First-principles data

Task: estimate the r2SCAN+DMFT at 300 K with a fixed double counting result for Co8Ni3 (C2/m) (double counting: fixed, kelvin: 300).
Answer: relative DMFT spectral weight of the magnetic ions at the poorer gap edge (taken as 0 for no gap or a gap set by a wide band) 0.00 %

Q: What does r2SCAN+DMFT at 600 K give for wolframite-type manganese(II) molybdate (double counting: following, kelvin: 600)?
A: The relative DMFT spectral weight of the magnetic ions at the poorer gap edge (taken as 0 for no gap or a gap set by a wide band) is 4 %.

Q: What does r2SCAN+DMFT at 600 K with a fixed double counting give for MnNbP (#62) (double counting: fixed, kelvin: 600)?
A: The relative DMFT spectral weight of the magnetic ions at the poorer gap edge (taken as 0 for no gap or a gap set by a wide band) is 0.00 %.

Task: estimate the r2SCAN+DMFT at 600 K with a fixed double counting result for Pt5Co24 (#217) (double counting: fixed, kelvin: 600).
Answer: relative DMFT spectral weight of the magnetic ions at the poorer gap edge (taken as 0 for no gap or a gap set by a wide band) 0.00 %